Calculated properties

We ran r2SCAN meta-GGA on a ruthenium substitutional on aluminum (Ru_Al) in alpha-Al₂O₃ (μ_tot(q = 0) = 1 μB, μ_tot(q = -1) = 0 μB) (remark: this method missed its lab check) and found that its (0/-) charge transition level above the VBM is 3.68 eV and its (0/-) charge transition level below the CBM is 3.47 eV. When a scandium substitutional on carbon (Sc_C) in β-SiC is calculated with DD-RSH-CAM + a hydrogenic model with r2SCAN's band mass (remark: less sure for a partly filled d or f shell; this method missed its lab check), the (+/0) charge transition level above the VBM is 2.40 eV and the (+/0) charge transition level below the CBM is 0.04 eV. When a copper interstitial (Cuᵢ) in GaN is calculated with DD-RSH-CAM (remark: not converged with the cell's size; a lower state may be missing; less sure for a partly filled d or f shell; this method missed its lab check), the (2+/+) charge transition level above the VBM is 0.62 eV and the (2+/+) charge transition level below the CBM is 3.02 eV. When an indium substitutional on germanium (In_Ge) in rhombohedral GeTe is calculated with DD-RSH-CAM (remark: spin-orbit coupling matters here, and is left out; may be too deep; this method missed its lab check), the (0/-) charge transition level above the VBM is 0.09 eV and the (0/-) charge transition level below the CBM is 0.46 eV. When Bi adatom on freestanding monolayer 1T-HfSe₂ is calculated with r2SCAN+rVV10 (remark: such values missed their lab check), the (2+/+) charge transition level above the VBM is -0.02 eV, the (2+/+) charge transition level below the CBM is 0.98 eV, the charge-state transition energy E(+2/+1) on the absolute vacuum scale is -5.92 eV, the (+/0) charge transition level above the VBM is 0.71 eV, the (+/0) charge transition level below the CBM is 0.24 eV and the charge-state transition energy E(+1/0) on the absolute vacuum scale is -5.18 eV. When a selenium substitutional on oxygen (Se_O) in monoclinic ZrO₂ in P2₁/c (most favourable atomic arrangement for each defect charge) is calculated with HSE06 hybrid DFT (remark: not checked against measurements), the (0/-) charge transition level above the VBM is 5.04 eV, the pressure dependence of the (0/-1) level above E_V, d(E_T − E_V)/dP is 12 meV/GPa and the pressure coefficient of the energy separation from the (0/-1) level up to the CBM is -16 meV/GPa. We ran DD-RSH-CAM on a gallium substitutional on tungsten (Ga_W) in 2H-WSe₂ (remark: this method missed its lab check) and found that its (0/-) charge transition level above the VBM is 0.56 eV, its (0/-) charge transition level below the CBM is 0.95 eV, its (-/2-) charge transition level above the VBM is 1.08 eV and its (-/2-) charge transition level below the CBM is 0.43 eV. We ran HSE06 hybrid DFT on a fluorine interstitial (Fᵢ) in Si (remark: a lower state may be missing; this method missed its lab check) and found that its (+/-) charge transition level above the VBM is 0.78 eV and its (+/-) charge transition level below the CBM is 0.36 eV. We ran HSE06 hybrid DFT on Zr on Be's site in wurtzite BeO in P63mc (remark: less sure for a partly filled d or f shell; a charge may not be stable; the host's gap may be too narrow) and found that its (0/-) charge transition level above the VBM is 8.13 eV, its (0/-) charge transition level below the CBM is 1.43 eV, its (-/2-) charge transition level above the VBM is 8.34 eV and its (-/2-) charge transition level below the CBM is 1.23 eV. We ran r2SCAN+rVV10 + SOC on Y on Mo's site in free-standing monolayer 2H-MoSe2 (remark: such values missed their lab check) and found that its (+/0) charge transition level above the VBM is -0.29 eV, its (+/0) charge transition level below the CBM is 1.75 eV and its charge-state transition energy E(+1/0) on the absolute vacuum scale is -5.77 eV. When nitrogen on a lattice site (N_C) in cubic C in Fd-3m (most favourable atomic arrangement for each defect charge) is calculated with r2SCAN meta-GGA, the (0/-) charge transition level above the VBM is 4.05 eV, the pressure dependence of the (0/-1) level above E_V, d(E_T − E_V)/dP is 5 meV/GPa and the pressure coefficient of the energy separation from the (0/-1) level up to the CBM is 0 meV/GPa. We ran DD-RSH-CAM on a boron interstitial (Bᵢ) in orthorhombic ordered Hf₀.₅Zr₀.₅O₂ in Cmmm (remark: a lower state may be missing; a charge may not be stable; the carriers may be the host's own; this method missed its lab check) and found that its (3-/4-) charge transition level above the VBM is 5.88 eV and its (3-/4-) charge transition level below the CBM is 0.57 eV. We ran DD-r2SCAN on a boron vacancy adjacent to a hydrogen interstitial (V_B–Hᵢ) in zinc-blende BN (most favourable atomic arrangement for each defect charge) (remark: not checked against measurements) and found that its (0/-) charge transition level above the VBM is 2.24 eV, its pressure dependence of the (0/-1) level above E_V, d(E_T − E_V)/dP is 1 meV/GPa and its pressure coefficient of the energy separation from the (0/-1) level up to the CBM is 2 meV/GPa. We ran DD-RSH-CAM on a silicon substitutional on oxygen (Si_O) in trigonal YOF (remark: the host's gap may be too wide) and found that its (5+/2+) charge transition level above the VBM is 5.40 eV, its (5+/2+) charge transition level below the CBM is 3.13 eV, its (-/2-) charge transition level above the VBM is 6.14 eV and its (-/2-) charge transition level below the CBM is 2.38 eV. When an added Cu atom in a-Nb₂O₅ (energetically preferred site of each cell, arithmetic mean over cells) is calculated with PBEsol on r2SCAN geometries (remark: not checked against measurements; a learned potential made the glass), the (2+/+) charge transition level above the VBM is 1.37 eV. We ran HSE06 hybrid DFT on interstitial K in cubic Y2O3 in Ia-3 (remark: the carriers may be the host's own; a lower state may be missing; the host's gap may be too narrow; this method missed its lab check) and found that its (+/0) charge transition level above the VBM is 4.78 eV and its (+/0) charge transition level below the CBM is 0.87 eV. We ran r2SCAN+rVV10 on Zn on Sn's site in free-standing monolayer SnSe (puckered) (remark: the carrier is lower when delocalised; an unsure charge correction; such values missed their lab check) and found that its (2+/0) charge transition level above the VBM is -0.38 eV, its (2+/0) charge transition level below the CBM is 1.77 eV and its charge-state transition energy E(+2/0) on the absolute vacuum scale is -5.03 eV. We ran HSE06 hybrid DFT on a hafnium vacancy adjacent to an oxygen vacancy (V_Hf–V_O) in m-HfO₂ (most favourable atomic arrangement for each defect charge) (remark: its two charges lie on unlike sites or axes; not checked against measurements) and found that its (2-/3-) charge transition level above the VBM is 5.14 eV, its pressure dependence of the (-2/-3) level above E_V, d(E_T − E_V)/dP is 14 meV/GPa and its pressure coefficient of the energy separation from the (-2/-3) level up to the CBM is -13 meV/GPa. We ran r2SCAN with HSE06 band edges on Ge on Ce's site in ceria (CeO2) in Fm-3m (remark: r2SCAN misplaces the host's 4f levels; the host's gap may be too narrow; the carriers probably lie mostly on the host's atoms) and found that its (4+/3+) charge transition level above the VBM is 0.59 eV, its (4+/3+) charge transition level below the CBM is 3.04 eV, its (3+/2+) charge transition level above the VBM is 0.84 eV, its (3+/2+) charge transition level below the CBM is 2.79 eV, its (2+/0) charge transition level above the VBM is 1.23 eV and its (2+/0) charge transition level below the CBM is 2.40 eV. When a cobalt interstitial (Coᵢ) in zinc-blende CdS in F-43m is calculated with r2SCAN with HSE06 band edges (remark: a lower state may be missing; less sure for a partly filled d or f shell), the (2+/+) charge transition level above the VBM is 1.26 eV and the (2+/+) charge transition level below the CBM is 0.85 eV. We ran r2SCAN with HSE06 band edges + a polaron self-interaction correction on a lanthanum substitutional on boron (La_B) in monoclinic Al₇BN₈ in Cm (ordered phase of the alloy) (remark: less sure for a partly filled d or f shell; the host's gap may be too narrow; the carriers may be the host's own) and found that its (+/0) charge transition level above the VBM is 0.50 eV and its (+/0) charge transition level below the CBM is 4.59 eV. When Ge on Ga's site in free-standing monolayer GaS is calculated with dielectric-dependent range-separated hybrid r2SCAN (remark: such values missed their lab check), the (+/0) charge transition level above the VBM is 2.67 eV, the (+/0) charge transition level below the CBM is 1.62 eV, the charge-state transition energy E(+1/0) on the absolute vacuum scale is -4.66 eV, the (0/-) charge transition level above the VBM is 3.01 eV, the (0/-) charge transition level below the CBM is 1.28 eV and the charge-state transition energy E(0/-1) on the absolute vacuum scale is -4.32 eV. We ran rev-vdW-DF2 on an adatom of Al on free-standing monolayer 2H-MoS2 (remark: depends on the cell's size; a carrier spreads over the cell; such values missed their lab check) and found that its (+/0) charge transition level above the VBM is 1.32 eV, its (+/0) charge transition level below the CBM is 0.41 eV and its charge-state transition energy E(+1/0) on the absolute vacuum scale is -4.84 eV. When Pd on Zn's site in wurtzite ZnO in P63mc (net spin 3 μB at charge +1 and 2 μB at charge 0) is calculated with HISS (remark: this method missed its lab check), the (+/0) charge transition level above the VBM is 1.37 eV and the (+/0) charge transition level below the CBM is 2.09 eV. We ran r2SCAN with HSE06 band edges on an indium substitutional on titanium (In_Ti) in anatase (TiO₂) (remark: the host's gap is unsure; the carriers probably lie mostly on the host's atoms; this method missed its lab check) and found that its (0/-) charge transition level above the VBM is 0.85 eV and its (0/-) charge transition level below the CBM is 2.78 eV. We ran r2SCAN+rVV10 on Li adatom on freestanding monolayer 1T-PtSe₂ (remark: such values missed their lab check) and found that its (+/0) charge transition level above the VBM is 1.12 eV, its (+/0) charge transition level below the CBM is 0.45 eV, its charge-state transition energy E(+1/0) on the absolute vacuum scale is -4.83 eV, its (0/-) charge transition level above the VBM is 1.73 eV, its (0/-) charge transition level below the CBM is -0.16 eV and its charge-state transition energy E(0/-1) on the absolute vacuum scale is -4.22 eV. We ran r2SCAN+rVV10 with HSE06 band edges on an aluminum interstitial (Alᵢ) in ZnTe (remark: a lower state may be missing; the guest may have taken a host atom's site; spin-orbit coupling matters here, and is left out) and found that its (2+/+) charge transition level above the VBM is 0.57 eV and its (2+/+) charge transition level below the CBM is 1.75 eV. We ran DD-RSH-CAM on a fluorine substitutional on oxygen (F_O) in hexagonal La₂O₃ in P-3m1 (substitutional site 1a, first coordination shell 6 × La and 6 × O, average site-to-neighbour distance 2.94 Å) (remark: r2SCAN misplaces the host's 4f levels; a less sure level; may be too shallow; the host's gap may be too wide; this method missed its lab check) and found that its (+/0) charge transition level above the VBM is 5.60 eV and its (+/0) charge transition level below the CBM is 0.69 eV. We ran rev-vdW-DF2 on a single S atom adsorbed on free-standing puckered GeS monolayer (remark: such values missed their lab check) and found that its (+/0) charge transition level above the VBM is -0.23 eV, its (+/0) charge transition level below the CBM is 1.89 eV, its charge-state transition energy E(+1/0) on the absolute vacuum scale is -5.39 eV, its (0/-) charge transition level above the VBM is 1.55 eV, its (0/-) charge transition level below the CBM is 0.10 eV and its charge-state transition energy E(0/-1) on the absolute vacuum scale is -3.60 eV. When an iron interstitial (Feᵢ) in α-quartz SiO₂ in P3₂21 (net spin moment: 3 μB for charge -1, 2 μB for charge -2, metastable defect configuration for charge -1) is calculated with HSE06 hybrid DFT, the (-/2-) charge transition level above the VBM is 6.59 eV and the (-/2-) charge transition level below the CBM is 1.24 eV. We ran rev-vdW-DF2 on O adatom on freestanding monolayer 1T-SnSe₂ (remark: the same atoms are lower as another defect; such values missed their lab check) and found that its (2+/0) charge transition level above the VBM is -0.31 eV, its (2+/0) charge transition level below the CBM is 1.03 eV and its charge-state transition energy E(+2/0) on the absolute vacuum scale is -6.49 eV. We ran DD-RSH-CAM on a nitrogen substitutional on oxygen (N_O) in corundum-type Ga₂O₃ (remark: an unsure finite-size correction; the host's gap may be too wide; this method missed its lab check) and found that its (5+/3+) charge transition level above the VBM is 2.53 eV and its (5+/3+) charge transition level below the CBM is 3.38 eV.